First-principles data

Compound, System, Theory, Remark, "Vacuum potential energy step change from the unmodified surface, relative to the deep-slab potential [eV]"
"bixbyite-type Y₂O₃(111) prehydroxylated with 3.1 OH/nm² in bridge sites, after uptake of 0.5 HCl/nm²", lateral cell area of 1.94 nm², rev-vdW-DF2//r2SCAN+rVV10, -, 0.28
"GaN(10-10), with one F on each top Ga and one H on each top N, after adsorbing 4.1 HF per nm²", 0.99 nm² cell, RPBE//r2SCAN+rVV10, "a rebuilt layer, which a real surface needn't reach", 0.15
bare SrO-terminated tetragonal SrTiO₃(001) after adsorption of 0.8 HCl per nm², lateral cell area of 1.21 nm², r2SCAN+rVV10, -, 1.10
clean adatom/rest-atom reconstructed Si(111)-(2×2) after uptake of 3.9 HBr/nm², lateral cell area of 1.53 nm², HSE06//r2SCAN+rVV10, "a rebuilt layer, which a real surface needn't reach; r2SCAN+rVV10 missed its lab check on level shifts", 0.41
"HF/β-Si₃N₄(0001) (adsorbed amount 4.0 nm⁻², surface groups before adsorption: 6.0 F/nm² and 6.0 NH/nm²)", lateral cell area of 1.50 nm², r2SCAN+rVV10, "a rebuilt layer, which a real surface needn't reach", -0.30
"anatase TiO₂(001) fluorinated with 4.7 terminal F nm⁻², with 2.3 O nm⁻² each exchanged for 2 F", lateral cell area of 1.28 nm², HSE06//r2SCAN+rVV10, "a rebuilt layer, which a real surface needn't reach", 0.07
"bare ZrO₂(001) (monoclinic, rearranged, 5.6 O replaced per nm², 2 Br added per O removed)", lateral cell area of 1.07 nm², r2SCAN+rVV10, "a rebuilt layer, which a real surface needn't reach", 0.71
"hydroxylated rutile SnO₂(110) bearing 4.7 terminal and 4.7 bridging OH nm⁻², in which Br has replaced 9.3 OH nm⁻²", lateral cell area of 1.29 nm², r2SCAN+rVV10, sensitive to the slab's thickness, 0.35
"bare hexagonal La₂O₃(0001) after exchange of 7.5 O/nm², each for 2 Cl", lateral cell area of 1.20 nm², rev-vdW-DF2//r2SCAN+rVV10, "a rebuilt layer, which a real surface needn't reach", 1.54
"initially bare diamond(100), with symmetric dimers (2×1), after adsorbing 19.8 Cl per nm²", 1.01 nm² cell, r2SCAN+rVV10, "a rebuilt layer, which a real surface needn't reach; r2SCAN+rVV10's magnetism here may be an artefact; this method missed its lab check on level shifts", 0.25
pristine rutile GeO₂(110) after substitution of 2 Cl for each of 0.9 O/nm², lateral cell area of 1.07 nm², rev-vdW-DF2//r2SCAN+rVV10, sensitive to the slab's thickness, 0.00
0.8 O per nm² adsorbed on fully Cl-capped Ge(111) (one Cl on every topmost Ge), lateral cell area of 1.25 nm², r2SCAN+rVV10, "a rebuilt layer, which a real surface needn't reach; this method missed its lab check on level shifts", 0.07
"AlN(10-10), with one NH2 on each top Al and one H on each top N, after replacing 4.3 NH2 per nm² by Br", 0.93 nm² cell, rev-vdW-DF2//r2SCAN+rVV10, -, 0.78
"4H-SiC(0001), with one H on each top Si atom, after replacing 1.0 H per nm² by I", 0.98 nm² cell, r2SCAN+rVV10, on the hexagonally stacked one of this polytype's two terraces; this method missed its lab check on level shifts, 0.13
"a rearranged form of α-cristobalite SiO2(101) with NH2, after adsorbing 3.7 HF per nm²", 1.63 nm² cell, r2SCAN+rVV10, "the surface is metastable, as it has a lower form", 0.38